How well do first-principles methods describe Ruddlesden–Popper Cs2SnI2Cl2 (I4/mmm)?

Band gap. Calculations give 1.64 eV with r2SCAN+rVV10, 2.62 eV with DD-r2SCANH with spin-orbit coupling, 1.84 eV with HSE06 with spin-orbit coupling, 1.90 eV with HSEsol, 1.44 eV with vdW-DF-cx, 2.54 eV with DD-RSH-CAM with spin-orbit coupling, 2.80 eV with an optimally tuned hybrid with spin-orbit coupling and 2.02 eV with HSE06 hybrid DFT. In the lab it is 2.62 eV (optical gap, powder, diffuse reflectance).